First-principles data

formula	space group	case	functional	remark	result
BaGe<sub>2</sub>SiZn	I4mm, tetragonal	-	LAK	-	DOS within ~0.2 eV of E<sub>F</sub> 0.266 states/eV per atom
NiGaAl	F-43m	on the lattice of CuGaAl	r2SCAN meta-GGA	-	DOS within ~0.2 eV of E<sub>F</sub> 0.422 states/eV per atom; Fermi velocity averaged over the Fermi surface 9.387 10⁵ m/s; maximum local spin moment 0.000 Bohr magnetons; intraband plasma frequency ω<sub>p</sub> (isotropic average) 8.074 eV; directionally averaged resistivity–mean free path product 7.405 10⁻¹⁶ Ω m²
ordered InSb<sub>0.25</sub>P<sub>0.75</sub>	Pm-3m, cubic	in the unit cell of In<sub>4</sub>SbAs<sub>3</sub>	PBEsol+SOC	-	DOS within ~0.2 eV of E<sub>F</sub> 0.606 states/eV per atom
AuTa<sub>3</sub>	P4/mmm, tetragonal	-	MS-PBEl	-	DOS within ~0.2 eV of E<sub>F</sub> 0.868 states/eV per atom; Fermi velocity averaged over the Fermi surface 3.880 10⁵ m/s
Ta2CrIr	P4/mmm	at 16 GPa	DFT-LDA	-	DOS within ~0.2 eV of E<sub>F</sub> 0.577 states/eV per atom; Fermi velocity averaged over the Fermi surface 4.234 10⁵ m/s
PdTa	P4/nmm, tetragonal	-	DFT-LDA	-	DOS within ~0.2 eV of E<sub>F</sub> 0.568 states/eV per atom; Fermi velocity averaged over the Fermi surface 4.478 10⁵ m/s
In<sub>2</sub>Sb	P6<sub>3</sub>/mmc, hexagonal	-	r2SCAN+SOC	doubtful	DOS within ~0.2 eV of E<sub>F</sub> 0.333 states/eV per atom
AsIn<sub>5</sub>N<sub>2</sub>P<sub>2</sub>	R3m, rhombohedral	under biaxial strain of +2.4% in the (0001) plane	r2SCAN meta-GGA	-	DOS within ~0.2 eV of E<sub>F</sub> 0.069 states/eV per atom; energy relative to the unstrained structure 11.02 meV/atom; mean biaxial stress (tension positive) 3.241 GPa
PtS<sub>3</sub>TeV	P3m1, trigonal	-	SCAN	-	DOS within ~0.2 eV of E<sub>F</sub> 0.267 states/eV per atom; spin polarisation near the Fermi level 72.25 %; maximum local spin moment 1.553 Bohr magnetons
S<sub>2</sub>Se<sub>2</sub>WZr	P3m1, trigonal	+1.6% biaxial (0001) strain at constant perpendicular cell length	r2SCAN+rVV10	-	DOS within ~0.2 eV of E<sub>F</sub> 0.310 states/eV per atom; energy relative to the unstrained structure 7.494 meV/atom; mean biaxial stress (tension positive) 3.366 GPa
Au<sub>5</sub>Sc	F-43m, cubic	-	MS1	-	DOS within ~0.2 eV of E<sub>F</sub> 0.525 states/eV per atom
AgGaSc	P-6m2, hexagonal	+0.75% strain applied along the [1-100] axis	mBEEF	-	DOS within ~0.2 eV of E<sub>F</sub> 0.663 states/eV per atom; Fermi velocity averaged over the Fermi surface 4.558 10⁵ m/s; energy relative to the unstrained structure 0.775 meV/atom; uniaxial stress (+ tensile, − compressive) 1.217 GPa